Q: What does GGA-PBEsol give for PtCuSn2 (P-3m1) (under biaxial strain of -1.6% in the (0001) plane)?
A: The electronic density of states near the Fermi level (within about 0.2 eV) is 0.335 states/eV per atom, the mean magnitude of the group velocity on the Fermi surface is 9.715 10⁵ m/s and the ⟨σ∥⟩ (tension positive) is -2.675 GPa.

Task: estimate the GGA-PBE result for AlGaNAs (Pc) (on the lattice of AlGaNP).
Answer: electronic density of states near the Fermi level (within about 0.4 eV) 0.137 states/eV per atom

Q: What does r2SCAN+rVV10 give for TiVI6 (P-31m) (+1% axial strain in the [0001] direction)?
A: The maximum atom-resolved spin moment is 2.353 μB.

Task: estimate the GGA-PBE result for In2GaAlO6 (Cm) (+0.8% axial strain in the [010] direction).
Answer: average volume per atom 12.2 Å3/atom

Q: What does r2SCAN+rVV10 give for PbSb2O6-type nickel(II) antimonate?
A: The bulk modulus K is 158 GPa.

Q: What does GGA-PBE give for Ti8BiO7 (Cmmm) (+1.2% biaxial strain in the (001) plane)?
A: The electronic density of states near the Fermi level (within about 0.4 eV) is 0.567 states/eV per atom, the spin polarisation near the Fermi level is 11.34 %, the maximum atom-resolved spin moment is 0.210 μB, the strain energy per atom is 3.444 meV atom⁻¹ and the ⟨σ∥⟩ (tension positive) is 3.517 GPa.

Q: What does GGA-PBEsol give for Hf2TiSiO8 (I-4m2) (-1.2% axial strain in the [110] direction) (remark: doubtful)?
A: The minimum first-shell distance around Hf is 2.058 Å.

Task: estimate the GFN1-xTB (tight binding) result for Si3C2 (Cm) (+1.6% uniaxial strain along [010]).
Answer: electronic density of states near the Fermi level (within about 0.2 eV) 0.222 states/eV per atom, strain energy per atom 1.420 meV atom⁻¹ and uniaxial stress (tension positive) 2.193 GPa

Q: What does PET-OMAD-S (machine-learned potential) give for AgInCuSn (Pm)?
A: The lowest optical phonon frequency at Γ (imaginary shown as negative) is 43.74 cm⁻¹.

Task: estimate the GGA-PBEsol result for Sn7Si5 (P3m1) (+2.4% uniaxial strain along [11-20]).
Answer: mean lateral strain ε_lat -0.739 %

Task: estimate the GGA-PBEsol result for ordered Hf0.25Zr0.75O2 (P4/mmm).
Answer: average volume per atom 10.8 Å3/atom

Q: What does GGA-PBEsol give for CoZnTe2 (R3m)?
A: The magnetic moment is 0.38 μB per atom.

Task: estimate the r2SCAN meta-GGA result for PbGaSnH (P3m1) (remark: without LO-TO splitting).
Answer: highest Γ-point phonon frequency 1350 cm⁻¹

Q: What does PBE+D3(BJ) give for HfPtS4 (P2/m) (under biaxial strain of -1.2% in the (100) plane)?
A: The lowest optical phonon frequency at Γ (imaginary shown as negative) is -86.31 cm⁻¹.

Task: estimate the GGA-PBE result for RuCoPdNi (Pmmm).
Answer: magnetic moment 1.05 μB per atom

Task: estimate the DFT-LDA result for Sb3AsSe3 (R3m) (-1.2% axial strain in the [1-100] direction) (remark: doubtful).
Answer: effective mass of electrons 1.59 m_0